Computed values

| crystal | space group | system | method | result |
|---|---|---|---|---|
| SrMnSi2 | I4/mmm | at 4 GPa | LAK | N(E) within ~0.2 eV of EF 0.570 states/eV per atom; spin polarization near the Fermi level -18.36 %; maximum local spin moment 2.660 μ_B |
| Ru2GeSi | Pmc21 | on the lattice of Ni2GeSi | GGA-PBE | N(E) within ~0.2 eV of EF 0.711 states/eV per atom |
| PtNiRuSi6 | Imm2 | - | GGA-PBEsol | N(E) within ~0.2 eV of EF 0.245 states/eV per atom |
| Co2NiZn | P4/mmm | - | r²SCAN | N(E) within ~0.2 eV of EF 0.711 states/eV per atom; mean magnitude of the group velocity on the Fermi surface 3.213 10⁵ m/s; spin polarization near the Fermi level -62.69 %; maximum local spin moment 1.794 μ_B |